Calculated properties

intermediate in the aqueous cleavage of the Si-Si bond of SiH-Si under the dimer of a nine-atom cage cut from Si(100) and capped with H (a cluster model of silicon) by HF, 3 further explicit waters, etchant at 1 mol/L, direct path with no adduct; at this point: with the bond broken and a new group on the center by ωB97M-V/SMD//B3LYP-D4 → intrinsic atomic orbital partial charge on the central silicon atom 0.74 e, intrinsic atomic orbital (IAO) charge of the departing silicon -0.26 e, bond order (Wiberg) of the new Si–F linkage 0.59